α-cristobalite SiO2(101) at a single-silanol coverage of 4.9 groups/nm², etch step (*O)3Si(CH3) + OH(g) → (*O)3Si(CH2•) + H2O(g) (OH• taking H), 1.63 nm² cell | RPBE//r²SCAN+rVV10 (remark: r2SCAN+rVV10 missed its lab check on barriers; a barrierless path may exist; semilocal DFT tends to lower or remove radicals' barriers) | activation barrier (from the adsorbed state) -0.01 eV | transition-state energy (relative to the separated reactants) -0.28 eV | reverse barrier (from the adsorbed products) 0.77 eV | overall barrier (largest rise from any state to a later one, desorption included) 0.32 eV
Ge(111):H, reaction GeH3SiH3(g) + H* → GeH3* + SiH4(g) (exchange with a surface group; the molecule's Ge atom gives one of its own H atoms to the leaving group, and takes the surface's) at a surface Ge atom, 1.25 nm² cell | rev-vdW-DF2//r²SCAN+rVV10 (remark: not checked against measurements) | activation barrier (from the adsorbed state) 1.35 eV | transition-state energy (relative to the separated reactants) 1.14 eV | reverse barrier (from the adsorbed products) 1.72 eV | overall barrier (largest rise from any state to a later one, desorption included) 1.35 eV
Si(100)-(2×1):Cl with one Cl on each dimer atom, etch step (*O)2(*SiCl)SiCl + Cl(g) → (*O)2SiCl2 + *SiCl• (Cl• breaking the Si-Si dimer bond; O inserted in two of its back bonds), 1.18 nm² cell | RPBE//r²SCAN+rVV10 (remark: r2SCAN+rVV10 missed its lab check on barriers; a lower path may exist; semilocal DFT tends to lower or remove radicals' barriers) | activation barrier (from the adsorbed state) 0.54 eV
Si0.5Ge0.5(100) with mixed Si-OH/Ge-H dimer termination, on alternate sides of the row, etch step (*GeH)(*Si)2Si(OH) + HF(g) → (*GeH)(*Si)SiF(OH) + *SiH (HF breaking the Si-Si back bond), at a site where one Si atom starts bonded to O at 1.66, Si at 2.35, Si at 2.37, Ge at 2.47 Å, 1.22 nm² cell | r²SCAN+rVV10 (remark: this method missed its lab check on barriers; one random arrangement of the alloy) | activation barrier (from the adsorbed state) 1.68 eV | transition-state energy (relative to the separated reactants) 0.98 eV | reverse barrier 2.04 eV
β-Si3N4(0001) with NH2 and NH coverages of 6.0 and 6.0 nm⁻², etch step (*N)2(*NH)HfF + HF(g) + H2O(g) → (*N)2HfF2···*NH2 + H2O(g) (HF adding across the Hf-N back bond (to *NH), with H2O as the proton's relay; Hf in place of the reacting Si atom; the site also has a dative bond to *NH), 1.50 nm² cell | HSE06-D3(BJ)//r²SCAN+rVV10 with a ωB97M-V cluster correction (remark: r2SCAN+rVV10 missed its lab check on barriers) | activation barrier (from the adsorbed state) 0.77 eV